Simulation summary

AlO₄Ta (P2/c, No. 13) by PBE+rVV10L (remark: doubtful: it includes the strain energy of another functional's geometry) → total energy with respect to the Pnc2 structure -30.01 meV/atom